Within r2SCAN, missing O atom with 2 F atoms added, near the boundary of amorphous HfO2 on amorphous In2O3 (6.5 Å into the amorphous In2O3 from interface 1) (remark: one site in one model; shallow levels aren't counted) is found to have a thermodynamically stable charge state with EF at the valence band maximum of amorphous In2O3 of 1 e and a stable charge state at the CBM of amorphous In2O3 of 0.00 e.